Calculated properties

According to revPBE+D3(BJ), indium gallium nitride (InGaN2) (R3m) (remark: without LO-TO splitting) has a highest Γ-point phonon frequency of 640 cm⁻¹.